DFT results

Q: What does one-shot HSE06 on r²SCAN+rVV10 orbitals and geometries give for a free-standing (011) slab of polar orthorhombic (Pca21) Hf0.5Zr0.5O2 with 8 cation layers (pristine surfaces, applied biaxial strain +1.5%, c-axis polarization, Hf and Zr occupying alternate cation planes) (remark: not checked against measurements; it may have no barrier to the lower form; only metastable; the k-mesh can miss a band edge)?
A: The electron affinity (from the bulk band edge, polarization's positive face) is 0.58 eV and the electron affinity (from the bulk band edge, polarization's negative face) is 2.23 eV.